crystal, system, theory, remark, stable charge state at the VBM of 4H-SiC [e], thermodynamically stable charge state with the Fermi level at the 4H-SiC CBM [e]
H interstitial near the nitrided SiO2/4H-SiC interface on the polar faces, "1.2 Å into the amorphous SiO2 from interface 2, the C face, (000-1), of 4H-SiC against nitrided SiO2, bonded to 1 N at charge +1, bonded to 1 C at charge -1", HISS, one site in one model; shallow levels aren't counted; probably a metastable form, 1, -1